Computed values

W_Pt in free-standing monolayer 1T-PtSe2
functional: HSE06
remark: such values missed their lab check
transition level above valence band (+1/0): 0.67 eV
transition level below conduction band (+1/0): 1.31 eV
transition level relative to the vacuum level (+1/0): -5.47 eV
transition level above valence band (0/-1): 1.52 eV
transition level below conduction band (0/-1): 0.45 eV
transition level relative to the vacuum level (0/-1): -4.61 eV

monoclinic HfO2 [P21/c], vacancy of O next to a vacancy of O, in its lowest form at each charge
functional: r2SCAN
remark: the pair may not be bound; its two charges lie on unlike sites or axes; not checked against measurements
transition level above valence band (+4/+3): 2.35 eV
pressure coefficient of the transition level's height above the valence band (+4/+3): -38 meV/GPa
pressure coefficient of the transition level's depth below the conduction band (+4/+3): 43 meV/GPa

germanium substituting for boron next to an adsorbed hydrogen atom in suspended monolayer h-BN
functional: dielectric-dependent range-separated hybrid r2SCAN
remark: such values missed their lab check
transition level above valence band (+1/0): 0.71 eV
transition level relative to the vacuum level (+1/0): -7.14 eV
transition level above valence band (0/-1): 7.02 eV
transition level relative to the vacuum level (0/-1): -0.82 eV

gallium nitride, phosphorus at an interstitial site
functional: HSE06
remark: a lower state may be missing; the host's gap may be too narrow; this method missed its lab check
transition level above valence band (+3/+1): 1.59 eV
transition level below conduction band (+3/+1): 1.62 eV
transition level above valence band (+1/0): 1.79 eV
transition level below conduction band (+1/0): 1.42 eV
transition level above valence band (0/-1): 2.82 eV
transition level below conduction band (0/-1): 0.39 eV

silicon, iron at an interstitial site, ground-state configuration in each charge state
functional: DD-r2SCAN
transition level above valence band (+1/0): 0.49 eV
pressure coefficient of the transition level's height above the valence band (+1/0): -25 meV/GPa
pressure coefficient of the transition level's depth below the conduction band (+1/0): 8 meV/GPa
observed: Si (Fd-3m): defect level above the valence band = 0.375 eV (for Fe, deep donor, (0/+), tetrahedral interstitial, EPR)

vanadium on W's site in free-standing monolayer WSe2 (2H) under 2% biaxial compression
functional: r2SCAN+rVV10
remark: such values missed their lab check
transition level above valence band (0/-1): 0.50 eV
transition level below conduction band (0/-1): 1.26 eV
transition level relative to the vacuum level (0/-1): -4.76 eV

ferroelectric LiNbO3 [R3c], interstitial N
functional: r2SCAN with HSE06 band edges
remark: a lower state may be missing; the host's gap is unsure
transition level above valence band (+2/0): 2.54 eV
transition level below conduction band (+2/0): 2.49 eV
transition level above valence band (0/-1): 3.21 eV
transition level below conduction band (0/-1): 1.82 eV
transition level above valence band (-1/-3): 4.09 eV
transition level below conduction band (-1/-3): 0.94 eV

Se on Sn's site in free-standing monolayer SnSe (puckered)
functional: dielectric-dependent range-separated hybrid r2SCAN
remark: the same atoms are lower as another defect; such values missed their lab check
transition level above valence band (+2/0): 0.21 eV
transition level below conduction band (+2/0): 1.98 eV
transition level relative to the vacuum level (+2/0): -4.87 eV

interstitial O in amorphous In-Ga-Zn oxide (In:Ga:Zn = 1:1:2), at a site where it rests at charge 0 as a peroxide ion, with O bonded to Ga at 2.13 Å, Zn at 2.16 Å, In at 2.22 Å, and O bonded to Ga at 1.91 Å, Zn at 2.10 Å, Zn at 2.11 Å
functional: r2SCAN
remark: a learned potential made the glass; not checked against measurements, and a related check on crystals missed; one site in one model; includes a lasting rearrangement of the glass
transition level above valence band (0/-2): 0.66 eV

alpha-tellurium dioxide, oxygen-site phosphorus
functional: DD-RSH-CAM
remark: an unsure finite-size correction; the host's gap may be too wide; this method missed its lab check
transition level above valence band (+5/+2): 2.66 eV
transition level below conduction band (+5/+2): 2.27 eV

HZO [Pc], pair made of an oxygen monovacancy and hafnium-site gallium, ordered alloy, ground-state structure in each charge state
functional: r2SCAN
remark: one charge would lose its carrier to a band; not checked against measurements
transition level above valence band (+2/+1): -0.15 eV
pressure coefficient of the transition level's height above the valence band (+2/+1): -1 meV/GPa
pressure coefficient of the transition level's depth below the conduction band (+2/+1): 14 meV/GPa

4H-SiC [P63mc], Zn on C's site, on the 2b site with 4 Si neighbours at a mean 1.88 Å
functional: r2SCAN with HSE06 band edges
remark: the host's gap may be too narrow
transition level above valence band (+2/+1): 1.00 eV
transition level below conduction band (+2/+1): 2.14 eV
transition level above valence band (+1/0): 1.72 eV
transition level below conduction band (+1/0): 1.41 eV
transition level above valence band (0/-1): 2.37 eV
transition level below conduction band (0/-1): 0.76 eV

substrate-free 1L 1T-SnS2 containing an intralayer Ni interstitial
functional: rev-vdW-DF2
remark: the same atoms are lower as another defect; a charge between them is left out, and may be lower; such values missed their lab check
transition level above valence band (+2/0): 0.16 eV
transition level below conduction band (+2/0): 1.32 eV
transition level relative to the vacuum level (+2/0): -6.79 eV

wurtzite cadmium selenide [P6_3mc], oxygen at an interstitial site
functional: r2SCAN+rVV10 with HSE06 band edges
remark: a lower state may be missing; spin-orbit coupling matters here, and is left out
transition level above valence band (+1/0): 0.22 eV
transition level below conduction band (+1/0): 1.37 eV

α-aluminum oxide, gold at an interstitial site, spin-polarized, total moment 1 μB at charge state +2 and 0 μB at charge state +1
functional: r2SCAN
remark: the same atoms are lower as another defect; it has rearranged away from the named sites; this method missed its lab check
transition level above valence band (+2/+1): 2.20 eV
transition level below conduction band (+2/+1): 4.95 eV

beta-Si3N4 [P63/m], Ta on Si's site, net spin 1 μB at charge 0 and 0 μB at charge -1
functional: HSE06
remark: the spin is unsure
transition level above valence band (0/-1): 4.31 eV
transition level below conduction band (0/-1): 1.46 eV